With r2SCAN+rVV10, we obtain for a neutral interstitial Li atom (Li_i) in In5AlSb6 (P3m1) (periodic cell with 36 atoms) (remark: doubtful) a net spin magnetisation per cell of 0.055 μB and a maximum local spin moment of 0.003 μB.
Calculations on Li2YO6I (R-3) with LDA (remark: doubtful: it includes the strain energy of another functional's geometry) yield a formation energy from the elements of -1.99 eV per atom.
Calculations on an O atom occupying a N lattice site (O_N) (next to 4 Ti and 2 Zr) in ZrTi2MoN2 (P2/m) (1 out of 8) with HSE06 yield an energy of substitution of -1.42 eV.
Calculations on a La atom occupying a Ba lattice site (La_Ba) in Ba4BiSe2 (I41/amd) (1 out of 16) with HSE06 yield a DOS within ~0.4 eV of EF of 0.575 states/eV per atom.
With r2SCAN, we obtain for Al substituting for Cu (site 1 of 2) in Cu3AsS4 (I-42m) (1 in 12) a unit-cell parameter a of 5.311 Å, a lattice constant c of 10.55 Å, a doped-site bond distance d_avg, averaged over the 4 nearest neighbours of 2.245 Å and an atomic volume change ΔΩ/Ω0 of 2.631 %.
With r2SCAN+D3(BJ)-ATM, we obtain for the (100) surface of Zn2ZrGe2 (Cmcm) (7.6 Å film) a DOS within ~0.2 eV of EF of 0.406 states/eV per atom.
Calculations on lithium manganese borate (P-6) with r2SCAN (remark: not the ground state) yield a maximum local spin moment of 4.291 μB.
Calculations on a La2PdGa(110) slab (P4/mmm) (5.1 Å slab) with PBEsol yield a DOS within ~0.2 eV of EF of 1.210 states/eV per atom.
Calculations on Be2SnGeP4 (I-4) with TASK yield a calculated Eg of 1.30 eV.
With PBEsol, we obtain for a MgCu2SiSe4(100) slab (I-42m) (11.3 Å slab) a calculated Eg of 1.07 eV.
With r2SCAN, we obtain for Na substituting for Mg (site 1 of 3) in wadsleyite (Mg2SiO4) (Imma) (1 in 8) an energy of substitution of 4.77 eV.
Calculations on Ag2HgSnS3Te (Cm) with HSE06 yield a minimum atomic pair distance r_min of 2.416 Å.
With HSE06, we obtain for the (11-20) surface of Ga4BAs3Sb2 (R3m) (6.0 Å film) (remark: doubtful: it includes the strain energy of another functional's geometry) an E_surf of 0.67 J m-2.
Calculations on a Sn atom occupying a P lattice site (Sn_P) in rock salt indium monophosphide (Fm-3m) (1 out of 27) with HSEsol (remark: doubtful) yield a DOS within ~0.4 eV of EF of 0.326 states/eV per atom.
Calculations on a MnAuO3(100) slab (P21/m) (4.4 Å slab) with r2SCAN (remark: not the ground state) yield a valence band maximum below the vacuum level of 6.60 eV.
Calculations on a Ti atom occupying a Nb lattice site (Ti_Nb) in NbV2Al (Fm-3m) (1 out of 8) with HSE06 yield a calculated widest gap in the density of states around EF of 1.196 eV, a calculated highest occupied to lowest unoccupied eigenvalue gap of 0.000 eV, a net spin magnetisation per cell of 0.996 μB and a maximum local spin moment of 2.407 μB.
With r2SCAN+D3(BJ)-ATM, we obtain for a BaZnSi(11-20) slab (P63/mmc) (8.6 Å slab) (remark: doubtful: the gap is so narrow that the bands may be crossed or inverted) a calculated Eg of 0.12 eV.
With PBEsol, we obtain for a Se atom occupying an O lattice site (Se_O) (4-fold site) in perovskite lanthanum titanium trioxide (Pnma) (1 out of 24) a DOS within ~0.4 eV of EF of 0.464 states/eV per atom.
With HSE06+D3(BJ), we obtain for a sheet of TiSnSSe3 (Cm) (1 layer) (remark: doubtful: it includes the strain energy of another functional's geometry) a formation energy from the elements of -0.70 eV per atom.
With r2SCAN, we obtain for Pt3CuAl2 (P4/mmm) a DOS within ~0.2 eV of EF of 0.305 states/eV per atom.
With PBEsol, we obtain for the (101) surface of NbSiSb (P4/nmm) (13.3 Å film) an E_surf of 1.82 J m-2.
With r2SCAN+rVV10, we obtain for MgVO3 (Cmcm) a maximum local spin moment of 0.787 μB.
Calculations on a neutral Mo-on-Zn antisite defect (Mo_Zn) in MoPd6Zn (P4/mmm) (relative to the pure elements, supercell of 32 atoms) with PBEsol yield a defect formation energy of 2.11 eV.
Calculations on the (001) surface of ZrCuSi (Pnma) (3.6 Å film) with HSE06 yield a DOS within ~0.2 eV of EF of 0.486 states/eV per atom.
With PBE0, we obtain for an As atom occupying a Se lattice site (As_Se) (next to 1 Cu and 1 Nb) in KCu2NbSe4 (Pm) (1 out of 16) a calculated highest occupied to lowest unoccupied eigenvalue gap of 1.698 eV, a net spin magnetisation per cell of 1 μB and a maximum local spin moment of 0.307 μB.
Calculations on a chromous bromide(001) slab (P42/mnm) (3.7 Å slab) with r2SCAN yield an EA of 5.00 eV.
With HISS, we obtain for a neutral Se vacancy (next to 2 Hf and 1 Sn) in Hf2TaSn2Se10 (C2/m) (45-atom cell) (remark: doubtful: the cells may differ in a second way, such as a distortion that only some of them made, so their differences needn't come from the stated change) a DOS within ~0.4 eV of EF of 0.148 states/eV per atom.
With HSE06, we obtain for a Mo atom occupying a Ti lattice site (Mo_Ti) in Ti2TaMn (P4/mmm) (1 out of 16) a DOS within ~0.4 eV of EF of 0.569 states/eV per atom.
With PBEsol, we obtain for a ThPt2(001) slab (I4/mmm) (21.5 Å slab) an E_surf of 1.20 J m-2.
With PBEsol, we obtain for a cesium nonachlorodibismuthate(0001) slab (P321) (9.4 Å slab) a valence band maximum below the vacuum level of 6.38 eV.
Calculations on a freestanding sheet of Hf2TaSe3Te3 (Cm) (1 ML) with HISS yield a calculated Eg of 0.00 eV.
With r2SCAN, we obtain for a CaAu2AgAl2(11-20) slab (P-3m1) (11.1 Å slab) an E_surf of 1.07 J m-2.